Calculated properties

We ran HSE06 on the (010) intermetallic Pd3Ag2Sn surface in Cmmm (18.4 Å thick) (remark: doubtful: it includes the strain energy of another functional's geometry) and found that its surface energy σ is 1.0 J/m2.
We ran LDA on the (11-20) surface of SrGaSiH in P3m1 (8.3 Å film) (remark: doubtful: it includes the strain energy of another functional's geometry) and found that its surface energy σ is 1.0 J/m2.
When the (110) surface of LaYRhCu in F-43m (7.4 Å film) is calculated with r2SCAN, the surface energy σ is 1.0 J/m2.
We ran HSEsol on the (110) surface of MnFePtNi3 in P4mm (5.6 Å film) (remark: doubtful: it includes the strain energy of another functional's geometry) and found that its surface energy σ is 2.0 J/m2.
We ran r2SCAN on the (110) facet of GaAlSb2 (gallium aluminum antimonide) in Pca2_1 (10.6 Å thick) and found that its surface energy σ is 0.8 J/m2.
When the (100) facet of La2AlSi (lanthanum aluminum silicide) in P2_1/m (5.8 Å thick) is calculated with PET-MAD-S 1.6 (machine-learned potential), the surface energy σ is 1.1 J/m2.
When the (10-10) intermetallic Ti4In3 surface in P6_3/m (13.8 Å thick) is calculated with r2SCAN, the surface energy σ is 1.8 J/m2.
We ran HSE06 on the (11-20) intermetallic ScInAl surface in P-6m2 (13.9 Å thick) (remark: doubtful: it includes the strain energy of another functional's geometry) and found that its surface energy σ is 0.9 J/m2.
We ran PBEsol on the (010) facet of NiWO4 (nickel(II) tungstate) in P2/c (5.6 Å thick) (remark: not the ground state) and found that its surface energy σ is 1.1 J/m2.
We ran SevenNet-0 (machine-learned potential) on the (110) surface of Au4Al3 in I4/mmm (12.2 Å film) and found that its surface energy σ is 0.3 J/m2.
When the (11-20) facet of Be2HgZnTe4 (beryllium mercury zinc telluride) in P3m1 (4.2 Å thick) is calculated with PBEsol, the surface energy σ is 0.2 J/m2.
We ran r2SCAN+D3(BJ)-ATM on the (10-10) facet of LiSnS2 (lithium tin sulfide) in R-3m (6.5 Å thick) and found that its surface energy σ is 0.5 J/m2.